We ran r²SCAN on Ba2Pt4AuIn3 (P-4m2) and found that its mean Bader basin volume (Ba) is 25.6 Å³, its mean Bader basin volume (Pt) is 26.8 Å³, its mean Bader basin volume (Au) is 23.9 Å³ and its mean Bader basin volume (In) is 19.5 Å³. When cubic BaMgNiH4 (P2_13) is calculated with r²SCAN, the theoretical least direct gap is 1.93 eV. We ran r²SCAN on tetragonal La2Pt3AgZn4 (P-4m2) and found that its electrons per atom (filled shells, La 5d) is 2.3, its band centre from the Fermi level (filled shells, La 5d) is -2.75 eV, its electrons per atom (filled shells, La 4f) is 0.2, its band centre from the Fermi level (filled shells, La 4f) is -2.14 eV, its electrons per atom (filled shells, Pt 5d) is 9.2 and its band centre from the Fermi level (filled shells, Pt 5d) is -3.31 eV. When triclinic W2O2(PO4)(P2O7) (P-1) is calculated with r2SCAN+U, the elastic constant (C11) is 222 GPa, the elastic constant (C12) is 17.2 GPa, the elastic constant (C13) is 27.5 GPa, the elastic constant (C22) is 31.5 GPa, the elastic constant (C23) is 46.4 GPa and the elastic constant (C33) is 175 GPa. When Pb4SnSe5 (R-3m) is calculated with r2SCAN+rVV10, the electron mass (in the ab plane) is 0.15 m_e and the electron mass (along c) is 0.16 m_e. When triclinic CoSb3(PO4)6 (P1) is calculated with r2SCAN+U, the energy of formation is -2.10 eV per atom. When LaAc5P6 (C2/m) is calculated with r2SCAN+rVV10, the hole mass (at 4° from [101]) is 0.43 m_e and the hole mass (across that direction) is 0.42 m_e. When hexagonal Ca5V3O13 (P6_3/m) is calculated with r²SCAN, the field gradient Vzz (V) is -2.61 ×10²¹ V/m², the field gradient's asymmetry (V) is 0.65, the quadrupole coupling size (V) is 3.28 MHz and the highest NQR line (V) is 0.672 MHz. When orthorhombic Rb3PbCl5 (Pnma) is calculated with r2SCAN shifted to the HSE06 gap + SOC, the refractive index at long wavelengths is 1.77, the electronic permittivity is 3.13, the refractive index at 589 nm is 1.81, the birefringence at long wavelengths is 0.031, the birefringence at 589 nm is 0.036 and the Abbe number is 26. When Y2MgPt4Ga3 (P-4m2) is calculated with r²SCAN, the mean Bader charge (Y) is 1.84 e, the mean Bader charge (Mg) is 1.58 e, the mean Bader charge (Pt) is -1.53 e and the mean Bader charge (Ga) is 0.28 e. We ran HSE06 on monoclinic Fr3(HSeO4)(SeO4) (Cm) and found that its theoretical least direct gap is 5.50 eV, its theoretical band gap with spin-orbit coupling is 5.43 eV and its theoretical least direct gap with spin-orbit coupling is 5.50 eV. We ran r2SCAN+rVV10 on rhombohedral Rb2HgNbBr6 (R-3m) and found that its mean Bader charge (Rb) is 0.88 e, its mean Bader charge (Hg) is 0.01 e, its mean Bader charge (Nb) is 1.96 e and its mean Bader charge (Br) is -0.62 e. When triclinic C7H7NO3 (P-1) is calculated with r2SCAN+rVV10, the mean electron mass is 2.60 electron masses. When monoclinic Y2AuSn (P2_1/m) is calculated with r²SCAN (remark: metallic, and in good metals electrons carry most of the heat), the bulk over shear modulus is 2.13, the longitudinal sound speed is 4.00 km/s, the transverse sound speed is 2.15 km/s, the mean sound speed is 2.40 km/s, the Debye temperature is 241 K and the minimum lattice thermal conductivity is 0.53 W/(m K). We ran r²SCAN on trigonal InZrTaO6 (P-31c) and found that its volume is 12.4 Å³ per atom. When orthorhombic Nb3Cu4Si4 (Immm) is calculated with r²SCAN, the mean Bader charge (Nb) is 1.08 e, the mean Bader charge (Cu) is -0.38 e and the mean Bader charge (Si) is -0.43 e. We ran r²SCAN on Sc5IrCu4 (P4/mmm) and found that its interband ε2 (3 eV) is 8.3 and its interband ε2 (5 eV) is 10. When V6ZnGa2 (P-1) is calculated with r²SCAN, the states at the Fermi level is 0.53 per eV per atom. We ran r²SCAN on rhombohedral Ca4Ag2Ge (R-3m) and found that its reflectance (450 nm) is 55 %, its reflectance (550 nm) is 64 %, its reflectance (633 nm) is 60 % and its reflectance (650 nm) is 59 %. When orthorhombic CsZnCmS3 (Cmcm) is calculated with r2SCAN+rVV10, the net moment is 0.00 μB per formula unit. We ran r2SCAN+rVV10 on trigonal MgPuI6 (P-31m) and found that its nearest neighbours (Mg–I) is 2.92 Å and its nearest neighbours (Pu–I) is 3.00 Å. We ran r²SCAN on Ca3Ag2Au (Cmmm) and found that its elastic constant (C11) is 69.3 GPa, its elastic constant (C12) is 31.0 GPa, its elastic constant (C13) is 34.0 GPa, its elastic constant (C22) is 65.5 GPa, its elastic constant (C23) is 33.3 GPa and its elastic constant (C33) is 67.3 GPa. When monoclinic La8CoRu2 (C2/m) is calculated with r²SCAN, the interband ε2 (0.5 eV) is 86, the interband ε2 (0.75 eV) is 56, the interband ε2 (1 eV) is 42, the interband ε2 (1.25 eV) is 31, the interband ε2 (1.5 eV) is 28 and the interband ε2 (2 eV) is 20. We ran r2SCAN+rVV10 on PtTe (R-3m) and found that its unscreened plasma energy of free electrons is 4.73 eV, its least unscreened plasma energy over polarisations is 3.03 eV, its lowest plasmon is 16.63 eV, its sunlight absorbed by an opaque piece is 44 %, its daylight through a 10 nm film is 21 % and its width of hyperbolic range is 0.00 eV.